First-principles data

oxygen interstitial near the heterointerface of an amorphous La2O3 film on amorphous SiO2, 2.0 Å into the amorphous SiO2 from interface 1, bonded to 1 La + 1 O + 1 Si at charge 0, bonded to 2 Si at charge -2
functional: HISS
remark: one site in one model; includes a wider rearrangement of the stack; not converged with the cell's size; the same calculation in HSE06 missed its lab check
thermodynamic charge-state transition energy (0/-2) measured from the valence band top of amorphous La2O3: 1.36 eV